At the r2SCAN meta-GGA level, Y2GeS5 (P21/c, No. 14) shows a formation energy of -1.6 eV/atom.

At the r2SCAN meta-GGA level, TiVWCr (F-43m) shows a formation energy of 0.1 eV/atom.

According to r2SCAN+rVV10, Rb2HgSnBr6 (R-3, No. 148) has a formation energy of -1.2 eV/atom.

At the r2SCAN meta-GGA level, Sr2CaPt4Sb3 (P-4m2) shows a formation energy of -0.9 eV/atom.

According to r2SCAN meta-GGA, MgTiRhPt (F-43m, No. 216) has a formation energy of -0.9 eV/atom.

At the r2SCAN meta-GGA level, Mg2NH (I41/amd, No. 141) shows a formation energy of -0.7 eV/atom.

At the r2SCAN meta-GGA level, NbW2Fe9 (R-3m, No. 166) shows a formation energy of 0.2 eV/atom.

According to r2SCAN meta-GGA, La2NiAg3 (Pmm2, No. 25) has a formation energy of -0.2 eV/atom.

At the r2SCAN meta-GGA level, Zr4CoBi2 (I4/mcm, No. 140) shows a formation energy of -0.4 eV/atom.

According to r2SCAN+rVV10, C9H10AgNO2 (P21, No. 4) has a formation energy of -0.2 eV/atom.

At the r2SCAN meta-GGA level, KGdP4O12 (P21) shows a formation energy of -2.6 eV/atom.

At the r2SCAN meta-GGA level, Zr15N16 (P-1) shows a formation energy of -1.9 eV/atom.

According to r2SCAN meta-GGA, Mg3Pd2Au2 (C2/m) has a formation energy of -0.6 eV/atom.

At the r2SCAN meta-GGA level, W2Ir5Pt (Amm2, No. 38) shows a formation energy of -0.3 eV/atom.

At the r2SCAN meta-GGA level, Ir2PdSn4 (R-3m, No. 166) shows a formation energy of -0.3 eV/atom.

According to r2SCAN meta-GGA, Sr8Y (I4/mmm, No. 139) has a formation energy of 0.1 eV/atom.